DFT results

With optB88-vdW//r2SCAN+rVV10, we obtain for HfCl4 adsorbed on a full inhibitor layer of (dimethylamino)trimethylsilane (bound by SiMe3(NMe2) + H* → SiC3H9* + C2H7N; 2.5 per nm²) on disordered RuO2 layer on Ru(0001), with 3.8 OH per nm² (a model of ruthenium's native oxide) (1.57 nm² cell) (remark: not checked against measurements; its electronic state is in doubt; one patch of a glass that a learned potential made) a molecular adsorption energy (negative if bound) of -0.54 eV.

Calculations on an H atom (of a hydroxyl; nearest O at 0.969 and 2.38 Å; its O has Ga at 1.85 Å (which has 4 O), Ga at 1.94 Å (5 O)) at interstitial H (charge -1; as a hydroxyl; nearest metals Ga at 2.4 Å, Ga at 2.4 Å, Ga at 2.8 Å, Ga at 3.0 Å and Ga at 3.3 Å) in Ga2O3 (amorphous) with HSE06 on r2SCAN geometries (remark: such values missed their lab check, which had only other elements; a learned potential made the glass; metals trap two of the electrons, and in HSE06 such forms are almost never as stable as charge +1; includes a lasting rearrangement of the glass) yield a ²H quadrupolar coupling constant (C_Q) of 0.287 MHz and a ηQ of 0.08.